First-principles data

r²SCAN gives tetragonal AlTi2N3 (space group I4/mmm) a ΔH_f of -1.70 eV/atom.
r²SCAN+D4 predicts that monoclinic Li2P2S6 (space group C2/m) has a low-frequency dielectric constant of 9.1.
r²SCAN gives Mg2Ga2O5 (space group C2/m) a separation ΔE between the top valence band and the next lower band at the hole band edge of 0.18 eV, a minimum interband spacing to the next-higher band over near-edge electron states of 2.04 eV, a minimum VB1–VB2 splitting over states near the VBM of 0.08 eV, an energy of the lowest opposite-spin conduction state above the conduction band minimum of 0.00 eV and an energy separation between the VBM and the opposite-spin valence band edge of 0.00 eV.
r²SCAN+rVV10 predicts that monoclinic sodium trifluoroberyllate (NaBeF3) (space group Cc) has a ρ of 2.24 g/cm³, an energy relative to competing phases of 52 meV per atom and a cohesive energy (E_coh) of 4.84 eV/atom.
r²SCAN gives KYGe4 (space group P-3m1) a magnetic moment of 0.00 μB/atom.
r²SCAN gives monoclinic La3ONS2 (space group C2/m) (remark: without LO-TO splitting) a highest-frequency Γ mode without LO–TO splitting of 533 cm⁻¹.
r²SCAN predicts that orthorhombic Sm4O4S3 (space group Amm2) (remark: without LO-TO splitting) has a highest-frequency Γ mode without LO–TO splitting of 546 cm⁻¹.
r²SCAN predicts that trigonal Tl2GeAs2S6 (space group P-3) has a DOS effective mass of electrons m_de of 0.39 mₑ, a smallest principal value of the conduction-band effective mass tensor of 0.31 mₑ, an effective electron mass m_n* in the direction of largest mass of 0.44 mₑ, an energy separation to the next conduction band at the CBM of 1.62 eV, a hole density-of-states effective mass of 4.87 mₑ and a hole effective mass in the lightest direction of 0.88 mₑ.
GGA-PBEsol predicts that ZrMo3Tc4 (space group Im-3m) has a magnetic moment of 0.00 μB/atom.
r²SCAN+rVV10 predicts that tetragonal Sr4As2O (space group I4/mmm) has a low-frequency dielectric constant of 30.8.
r²SCAN gives CuSn2 (space group I4/mcm) a V/N of 20.8 Å³ per atom.
r²SCAN gives orthorhombic CaAl2B6 (space group Pbam) a solar absorptance of a flat surface of 46 %, a −ε′/ε″ (555 nm) of 0.02, a R at 555 nm of 43 %, a daylight transmittance at a film thickness of 10 nm of 36 %, a variation of reflectance R with polarisation at 555 nm of 24 points and an ω_p,mid/ω_p,max (principal values) of 0.34.
PBEsol with the coupling to phonons gives hexagonal TiNbIn (space group P63/mmc) a linear specific heat coefficient of 5.07 mJ/(mol K²).
HSE06+D3 predicts that trigonal indium telluride chloride (InTeCl) (space group P3m1) has a theoretical min. direct gap of 2.55 eV, a ρ of 4.50 g/cm³ and an energy relative to competing phases of 60 meV per atom.
LDA gives hexagonal Nb3AlB5 (space group P-62m) a theoretical E_g of 0.00 eV.
r²SCAN predicts that NaScAs2O7 (space group C2) (no spin) has a V/N of 13.1 Å³ per atom.
r²SCAN predicts that hexagonal BaFe2Al9 (space group P6/mmm) has a magnetic moment of 0.00 μB/atom.
r²SCAN+D3 gives rhombohedral nitric acid monohydrate ((H3O)NO3) (space group R3) a magnetic moment of 0.00 μB/atom.
r²SCAN+rVV10 gives rhombohedral LiSr2MnH6 (space group R-3m) a magnetic moment of 0.00 μB/atom.
Experiment gives Hg2Ta2O7 (Fd-3m) a band gap of 1.8 eV (n-type electrode). HSE gives cubic Hg2Ta2O7 (space group Fd-3m) a theoretical E_g of 2.09 eV.
r²SCAN predicts that orthorhombic BaIrB (space group Cmce) has a ΔH_f of -0.38 eV/atom.
r²SCAN predicts that orthorhombic Ca2NiCd (space group Cmcm) has a ΔH_f of -0.18 eV/atom.
r²SCAN+rVV10 predicts that anti-Ruddlesden-Popper Ca4Sb2O (space group I4/mmm) has a ΔH_f of -1.88 eV/atom.
r²SCAN+rVV10 predicts that orthorhombic RbTa2O2Cl4 (space group Pmm2) has an energy width ΔE of the transparent range above the lowest plasmon resonance of 2.46 eV, a width of the photon-energy range with indefinite permittivity of 1.68 eV, a chroma C* of 39, a CIE 1976 lightness (L*) of 43, a color coordinate a* of 39 and a yellowness (b*) of -1.